Simulation summary

In the lab, unstrained SiO2 (phase not stated) shows a band gap of 9.0 eV (indirect). According to PBE+D3(BJ), β-tridymite SiO2 (P63/mmc) (-3% biaxial strain in the (11-20) plane, other dimensions held) has a calculated band-gap energy of 7.53 eV.